We ran transition-state theory on ωB97M(2)//ωB97M-V on the gas-phase reaction Ti(NMe2)3(OtBu) → Ti(NMe2)3(OH) + Me2C=CH2 (remark: not checked against measurements) and found that its log10 of the high-pressure rate constant in s⁻¹ (200 °C) is -14.0, its log10 of the high-pressure rate constant in s⁻¹ (300 °C) is -9.1 and its log10 of the high-pressure rate constant in s⁻¹ (400 °C) is -5.7.
When the gas-phase reaction MoO2HCl → MoO2 + HCl is calculated with transition-state theory on ωB97M-V//PBE0-D3(BJ) (remark: not checked against measurements; the saddle lies below the separated products; spin-contaminated; the products need a change of spin), the log10 of the high-pressure rate constant in s⁻¹ (200 °C) is -15.5, the log10 of the high-pressure rate constant in s⁻¹ (300 °C) is -9.8 and the log10 of the high-pressure rate constant in s⁻¹ (400 °C) is -5.8.
We ran transition-state theory on ωB97M-V//PBE0-D3(BJ) on the gas-phase reaction SnH3(OiPr) → SnH2 + iPrOH (remark: not checked against measurements) and found that its log10 of the high-pressure rate constant in s⁻¹ (200 °C) is -8.9, its log10 of the high-pressure rate constant in s⁻¹ (300 °C) is -5.0 and its log10 of the high-pressure rate constant in s⁻¹ (400 °C) is -2.3.
We ran transition-state theory on r²SCAN-D4//PBE0-D3(BJ) on the gas-phase reaction ZrCl3(StBu) → ZrCl3(SH) + Me2C=CH2 (remark: not checked against measurements) and found that its log10 of the high-pressure rate constant in s⁻¹ (200 °C) is -1.5, its log10 of the high-pressure rate constant in s⁻¹ (300 °C) is 1.3 and its log10 of the high-pressure rate constant in s⁻¹ (400 °C) is 3.2.